DFT results

Q: What does PBEsol give for a (110)-oriented CsCl-type AuMg surface (11.5 Å thick)?
A: The average nearest-neighbor distance is 2.793 Å, the film thickness measured between the outermost atomic centers is 9.363 Å and the minimum interatomic distance is 2.749 Å.

Task: estimate the PBEsol result for a (11-20)-oriented CoCu surface (space group P-6m2, No. 187) (7.4 Å thick).
Answer: average nearest-neighbor distance 2.358 Å, film thickness measured between the outermost atomic centers 6.114 Å and minimum interatomic distance 2.295 Å

Task: estimate the PBEsol result for a (010)-oriented NbO<sub>5</sub>V surface (space group Cm, No. 8) (5.5 Å thick).
Answer: average nearest-neighbor distance 1.738 Å, film thickness measured between the outermost atomic centers 4.974 Å and minimum interatomic distance 1.597 Å

Task: estimate the PBE+D3(BJ) result for a freestanding sheet of GaSeTeTl (space group R3m, No. 160) (1L).
Answer: average nearest-neighbor distance 2.656 Å, distance between the outermost atomic planes 5.305 Å and lattice parameter along the a axis 4.063 Å

Task: estimate the PBEsol result for the (010) surface of Ca2AgGa (space group Amm2) (8.2 Å film).
Answer: average nearest-neighbor distance 2.852 Å, film thickness measured between the outermost atomic centers 6.020 Å and minimum interatomic distance 2.589 Å

Q: What does PBE give for a (11-20)-oriented AgLaO<sub>2</sub> surface (space group R-3m, No. 166) (3.8 Å thick)?
A: The average nearest-neighbor distance is 2.079 Å, the film thickness measured between the outermost atomic centers is 1.715 Å and the minimum interatomic distance is 2.025 Å.

Task: estimate the PBE result for the (100) surface of MgZnO2 (space group Cmmm) (11.8 Å film).
Answer: average nearest-neighbor distance 1.935 Å, film thickness measured between the outermost atomic centers 10.79 Å and minimum interatomic distance 1.911 Å

Task: estimate the PBEsol result for a thin film exposing the (100) face of GePt<sub>2</sub>Si (approximately 7 Å in thickness, {110}-oriented in the parent tetragonal frame, titanium in place of the outermost germanium).
Answer: average nearest-neighbor distance 2.460 Å, distance between the outermost atomic planes 5.013 Å and nearest-neighbor distance between a substituted site and the rest of the film 2.446 Å